Computed values

PBE0-D3(BJ)//ωB97X-D3(BJ) gives the gas-phase dissociative electron attachment e⁻ + SeH(OSiMe3) → SeH⁻ + OSiMe3 (remark: not checked against measurements) a minimum energy thermochemically required for the reaction at 0 K of 0.50 eV.

r²SCAN ΔSCF on HSE06 geometries gives a Ge atom (bonded to 4 O at 1.71 to 1.85 Å; 2.3 Å from the defect's centre; 3.3 Å into the amorphous GeO2 from the interface) at interstitial H (charge +1; 1.7 Å into the amorphous GeO2 from the interface) in a stack of GeO2/Ge(001) (remark: atoms' shifts narrowly missed their lab check; one small model of the interface; includes this model's interface dipole) a Ge 2p core-level shift relative to the mean binding energy inside defect-free Ge of 2.93 eV.